Relaxed structures from a DFT study of these cases, among others:
- an antiparallel bilayer of GaSe-type AlS on PtS2 in AbC AccA stacking; sites lettered from the bottom, anions in capitals, strained to a common lattice
- an antiparallel bilayer of GaSe-type AlS on PtS2 in AbC BaaB stacking; sites lettered from the bottom, anions in capitals, strained to a common lattice
- an antiparallel bilayer of GaSe-type AlS on PtS2 midway between AbC AccA and AbC BaaB stacking; sites lettered from the bottom, anions in capitals, strained to a common lattice
- an antiparallel bilayer of GaSe-type AlS on PtS2 in AbC CbbC stacking; sites lettered from the bottom, anions in capitals, strained to a common lattice
- an antiparallel bilayer of GaSe-type AlS on PtS2 sliding from AbC AccA to AbC BaaB stacking; sites lettered from the bottom, anions in capitals, strained to a common lattice
- an antiparallel bilayer of GaSe-type AlS on PtS2 with its upper layer shifted 1/6 of the cell's long diagonal from AbC CbbC stacking; sites lettered from the bottom, anions in capitals, strained to a common lattice
- an antiparallel bilayer of GaSe-type AlS on PtS2 with its upper layer shifted 5/12 of the cell's long diagonal from AbC CbbC stacking; sites lettered from the bottom, anions in capitals, strained to a common lattice
- an antiparallel bilayer of GaSe-type AlS on PtS2 with its upper layer shifted 7/12 of the cell's long diagonal from AbC CbbC stacking; sites lettered from the bottom, anions in capitals, strained to a common lattice

They can include metastable forms, forms that only their symmetry keeps from distorting, and reference structures, such as a clean host or a free molecule. Many lattices were held, and may come from another functional.

A free-standing sheet (2 Al, 1 Pt and 4 S atoms), relaxed in r2SCAN+rVV10:
7
Lattice="3.0674 -1.771 0 3.0674 1.771 0 0 0 25" pbc="T T F"
S 0 0 6.995
Pt 2.045 0 8.234
S 4.09 0 9.474
S 4.09 0 13.268
Al 2.045 0 14.325
Al 2.045 0 16.915
S 4.09 0 17.972

A free-standing sheet (2 Al, 1 Pt and 4 S atoms), relaxed in r2SCAN+rVV10 with the layers' lateral shift held:
7
Lattice="3.0674 -1.771 0 3.0674 1.771 0 0 0 25" pbc="T T F"
S 0.001 0 7.158
Pt 2.047 0 8.398
S 4.087 0 9.637
S 5.13 0 13.128
Al 3.081 0 14.184
Al 3.052 0 16.773
S 5.097 0 17.83

A free-standing sheet (2 Al, 1 Pt and 4 S atoms), relaxed in r2SCAN+rVV10:
7
Lattice="3.0674 -1.771 0 3.0674 1.771 0 0 0 25" pbc="T T F"
S 0 0 7.341
Pt 2.045 0 8.582
S 4.09 0 9.818
S 0 0 12.93
Al 4.09 0 13.984
Al 4.09 0 16.574
S 0 0 17.631

A free-standing sheet (2 Al, 1 Pt and 4 S atoms), relaxed in r2SCAN+rVV10 with the layers' lateral shift held:
7
Lattice="3.0674 -1.771 0 3.0674 1.771 0 0 0 25" pbc="T T F"
S 0 0 7.315
Pt 2.043 0 8.556
S 4.092 0 9.792
S 0.503 0 12.966
Al 4.594 0 14.02
Al 4.609 0 16.61
S 0.519 0 17.667

A free-standing sheet (2 Al, 1 Pt and 4 S atoms), relaxed in r2SCAN+rVV10 with the layers' lateral shift held:
7
Lattice="3.0674 -1.771 0 3.0674 1.771 0 0 0 25" pbc="T T F"
S 0 0 7.284
Pt 2.044 0 8.525
S 4.091 0 9.762
S 1.021 0 12.994
Al 5.111 0 14.049
Al 5.114 0 16.638
S 1.024 0 17.695

A free-standing sheet (2 Al, 1 Pt and 4 S atoms), relaxed in r2SCAN+rVV10 with the layers' lateral shift held:
7
Lattice="3.0674 -1.771 0 3.0674 1.771 0 0 0 25" pbc="T T F"
S 0.001 0 7.307
Pt 2.045 0 8.548
S 4.089 0 9.785
S 1.54 0 12.971
Al 5.628 0 14.026
Al 5.618 0 16.616
S 1.528 0 17.673

A free-standing sheet (2 Al, 1 Pt and 4 S atoms), relaxed in r2SCAN+rVV10:
7
Lattice="3.0674 -1.771 0 3.0674 1.771 0 0 0 25" pbc="T T F"
S 0 0 7.318
Pt 2.045 0 8.559
S 4.09 0 9.797
S 2.045 0 12.945
Al 0 0 14.001
Al 0 0 16.592
S 2.045 0 17.648

A free-standing sheet (2 Al, 1 Pt and 4 S atoms), relaxed in r2SCAN+rVV10 with the layers' lateral shift held:
7
Lattice="3.0674 -1.771 0 3.0674 1.771 0 0 0 25" pbc="T T F"
S 6.133 0 7.158
Pt 2.044 0 8.398
S 4.092 0 9.636
S 3.051 0 13.128
Al 1.01 0 14.184
Al 1.037 0 16.774
S 3.082 0 17.831

A free-standing sheet (2 Al, 1 Pt and 4 S atoms), relaxed in rev-vdW-DF2:
7
Lattice="3.0799 -1.7782 0 3.0799 1.7782 0 0 0 25" pbc="T T F"
S 0 0 7.033
Pt 2.053 0 8.277
S 4.107 0 9.521
S 4.107 0 13.21
Al 2.053 0 14.285
Al 2.053 0 16.875
S 4.107 0 17.949

A free-standing sheet (2 Al, 1 Pt and 4 S atoms), relaxed in rev-vdW-DF2 with the layers' lateral shift held:
7
Lattice="3.0799 -1.7782 0 3.0799 1.7782 0 0 0 25" pbc="T T F"
S 0.001 0 7.179
Pt 2.055 0 8.424
S 4.104 0 9.667
S 5.153 0 13.081
Al 3.095 0 14.156
Al 3.063 0 16.746
S 5.115 0 17.82

A free-standing sheet (2 Al, 1 Pt and 4 S atoms), relaxed in rev-vdW-DF2:
7
Lattice="3.0799 -1.7782 0 3.0799 1.7782 0 0 0 25" pbc="T T F"
S 0 0 7.384
Pt 2.053 0 8.631
S 4.107 0 9.869
S 0 0 12.867
Al 4.107 0 13.939
Al 4.107 0 16.53
S 0 0 17.604

A free-standing sheet (2 Al, 1 Pt and 4 S atoms), relaxed in rev-vdW-DF2 with the layers' lateral shift held:
7
Lattice="3.0799 -1.7782 0 3.0799 1.7782 0 0 0 25" pbc="T T F"
S 0 0 7.347
Pt 2.052 0 8.594
S 4.109 0 9.833
S 0.503 0 12.91
Al 4.611 0 13.983
Al 4.63 0 16.574
S 0.523 0 17.648

A free-standing sheet (2 Al, 1 Pt and 4 S atoms), relaxed in rev-vdW-DF2 with the layers' lateral shift held:
7
Lattice="3.0799 -1.7782 0 3.0799 1.7782 0 0 0 25" pbc="T T F"
S 0 0 7.31
Pt 2.052 0 8.556
S 4.107 0 9.797
S 1.025 0 12.943
Al 5.131 0 14.016
Al 5.136 0 16.607
S 1.029 0 17.681

A free-standing sheet (2 Al, 1 Pt and 4 S atoms), relaxed in rev-vdW-DF2 with the layers' lateral shift held:
7
Lattice="3.0799 -1.7782 0 3.0799 1.7782 0 0 0 25" pbc="T T F"
S 0.001 0 7.332
Pt 2.053 0 8.577
S 4.106 0 9.819
S 1.547 0 12.922
Al 5.651 0 13.995
Al 5.641 0 16.586
S 1.534 0 17.66

A free-standing sheet (2 Al, 1 Pt and 4 S atoms), relaxed in rev-vdW-DF2:
7
Lattice="3.0799 -1.7782 0 3.0799 1.7782 0 0 0 25" pbc="T T F"
S 0 0 7.357
Pt 2.053 0 8.602
S 4.107 0 9.844
S 2.053 0 12.886
Al 0 0 13.96
Al 0 0 16.551
S 2.053 0 17.625

A free-standing sheet (2 Al, 1 Pt and 4 S atoms), relaxed in rev-vdW-DF2 with the layers' lateral shift held:
7
Lattice="3.0799 -1.7782 0 3.0799 1.7782 0 0 0 25" pbc="T T F"
S 6.158 0 7.178
Pt 2.052 0 8.422
S 4.109 0 9.666
S 3.062 0 13.082
Al 1.013 0 14.157
Al 1.042 0 16.747
S 3.096 0 17.821

A free-standing sheet (2 Al, 1 Pt and 4 S atoms), relaxed in optB86b-vdW:
7
Lattice="3.0767 -1.7763 0 3.0767 1.7763 0 0 0 25" pbc="T T F"
S 0 0 7.03
Pt 2.051 0 8.276
S 4.102 0 9.521
S 4.102 0 13.207
Al 2.051 0 14.285
Al 2.051 0 16.875
S 4.102 0 17.952

A free-standing sheet (2 Al, 1 Pt and 4 S atoms), relaxed in optB86b-vdW with the layers' lateral shift held:
7
Lattice="3.0767 -1.7763 0 3.0767 1.7763 0 0 0 25" pbc="T T F"
S 0.001 0 7.174
Pt 2.053 0 8.42
S 4.099 0 9.664
S 5.148 0 13.081
Al 3.093 0 14.158
Al 3.059 0 16.748
S 5.109 0 17.825

A free-standing sheet (2 Al, 1 Pt and 4 S atoms), relaxed in optB86b-vdW:
7
Lattice="3.0767 -1.7763 0 3.0767 1.7763 0 0 0 25" pbc="T T F"
S 0 0 7.371
Pt 2.051 0 8.62
S 4.102 0 9.86
S 0 0 12.872
Al 4.102 0 13.947
Al 4.102 0 16.538
S 0 0 17.614

A free-standing sheet (2 Al, 1 Pt and 4 S atoms), relaxed in optB86b-vdW with the layers' lateral shift held:
7
Lattice="3.0767 -1.7763 0 3.0767 1.7763 0 0 0 25" pbc="T T F"
S 0 0 7.337
Pt 2.05 0 8.585
S 4.104 0 9.826
S 0.502 0 12.914
Al 4.606 0 13.99
Al 4.625 0 16.58
S 0.523 0 17.657

A free-standing sheet (2 Al, 1 Pt and 4 S atoms), relaxed in optB86b-vdW with the layers' lateral shift held:
7
Lattice="3.0767 -1.7763 0 3.0767 1.7763 0 0 0 25" pbc="T T F"
S 0 0 7.3
Pt 2.05 0 8.547
S 4.103 0 9.79
S 1.023 0 12.946
Al 5.125 0 14.022
Al 5.13 0 16.613
S 1.028 0 17.69

A free-standing sheet (2 Al, 1 Pt and 4 S atoms), relaxed in optB86b-vdW with the layers' lateral shift held:
7
Lattice="3.0767 -1.7763 0 3.0767 1.7763 0 0 0 25" pbc="T T F"
S 0.001 0 7.322
Pt 2.051 0 8.568
S 4.102 0 9.812
S 1.545 0 12.924
Al 5.645 0 14.001
Al 5.635 0 16.592
S 1.533 0 17.668

A free-standing sheet (2 Al, 1 Pt and 4 S atoms), relaxed in optB86b-vdW:
7
Lattice="3.0767 -1.7763 0 3.0767 1.7763 0 0 0 25" pbc="T T F"
S 0 0 7.347
Pt 2.051 0 8.593
S 4.102 0 9.837
S 2.051 0 12.889
Al 0 0 13.965
Al 0 0 16.556
S 2.051 0 17.633

A free-standing sheet (2 Al, 1 Pt and 4 S atoms), relaxed in optB86b-vdW with the layers' lateral shift held:
7
Lattice="3.0767 -1.7763 0 3.0767 1.7763 0 0 0 25" pbc="T T F"
S 6.152 0 7.172
Pt 2.05 0 8.418
S 4.105 0 9.663
S 3.058 0 13.082
Al 1.011 0 14.159
Al 1.042 0 16.75
S 3.094 0 17.826

A free-standing sheet (2 Al, 1 Pt and 4 S atoms), relaxed in LDA:
7
Lattice="3.0449 -1.758 0 3.0449 1.758 0 0 0 25" pbc="T T F"
S 0 0 7.077
Pt 2.03 0 8.294
S 4.06 0 9.512
S 4.06 0 13.19
Al 2.03 0 14.262
Al 2.03 0 16.835
S 4.06 0 17.906

A free-standing sheet (2 Al, 1 Pt and 4 S atoms), relaxed in LDA with the layers' lateral shift held:
7
Lattice="3.0449 -1.758 0 3.0449 1.758 0 0 0 25" pbc="T T F"
S 0.001 0 7.239
Pt 2.031 0 8.457
S 4.058 0 9.674
S 5.091 0 13.05
Al 3.058 0 14.121
Al 3.031 0 16.695
S 5.06 0 17.766

A free-standing sheet (2 Al, 1 Pt and 4 S atoms), relaxed in LDA:
7
Lattice="3.0449 -1.758 0 3.0449 1.758 0 0 0 25" pbc="T T F"
S 0 0 7.501
Pt 2.03 0 8.723
S 4.06 0 9.935
S 0 0 12.793
Al 4.06 0 13.862
Al 4.06 0 16.437
S 0 0 17.507

A free-standing sheet (2 Al, 1 Pt and 4 S atoms), relaxed in LDA with the layers' lateral shift held:
7
Lattice="3.0449 -1.758 0 3.0449 1.758 0 0 0 25" pbc="T T F"
S 0 0 7.452
Pt 2.028 0 8.673
S 4.062 0 9.887
S 0.495 0 12.845
Al 4.556 0 13.916
Al 4.579 0 16.49
S 0.519 0 17.561

A free-standing sheet (2 Al, 1 Pt and 4 S atoms), relaxed in LDA with the layers' lateral shift held:
7
Lattice="3.0449 -1.758 0 3.0449 1.758 0 0 0 25" pbc="T T F"
S 0 0 7.403
Pt 2.029 0 8.623
S 4.061 0 9.839
S 1.012 0 12.886
Al 5.071 0 13.958
Al 5.078 0 16.532
S 1.018 0 17.603

A free-standing sheet (2 Al, 1 Pt and 4 S atoms), relaxed in LDA with the layers' lateral shift held:
7
Lattice="3.0449 -1.758 0 3.0449 1.758 0 0 0 25" pbc="T T F"
S 0.001 0 7.428
Pt 2.03 0 8.647
S 4.059 0 9.864
S 1.529 0 12.863
Al 5.587 0 13.934
Al 5.577 0 16.509
S 1.517 0 17.579

A free-standing sheet (2 Al, 1 Pt and 4 S atoms), relaxed in LDA:
7
Lattice="3.0449 -1.758 0 3.0449 1.758 0 0 0 25" pbc="T T F"
S 0 0 7.46
Pt 2.03 0 8.679
S 4.06 0 9.896
S 2.03 0 12.822
Al 0 0 13.894
Al 0 0 16.468
S 2.03 0 17.539

A free-standing sheet (2 Al, 1 Pt and 4 S atoms), relaxed in LDA with the layers' lateral shift held:
7
Lattice="3.0449 -1.758 0 3.0449 1.758 0 0 0 25" pbc="T T F"
S 6.089 0 7.237
Pt 2.029 0 8.455
S 4.062 0 9.672
S 3.031 0 13.051
Al 1.004 0 14.123
Al 1.028 0 16.697
S 3.058 0 17.768

A free-standing sheet (2 Al, 1 Pt and 4 S atoms), relaxed in r2SCAN+rVV10 with the layers' lateral shift held:
7
Lattice="3.0674 -1.771 0 3.0674 1.771 0 0 0 25" pbc="T T F"
S 3.068 1.769 7.232
Pt 2.044 -0.002 8.472
S 4.09 0.003 9.71
S 1.022 0.424 13.051
Al 5.111 0.429 14.106
Al 5.113 0.459 16.696
S 1.024 0.459 17.753
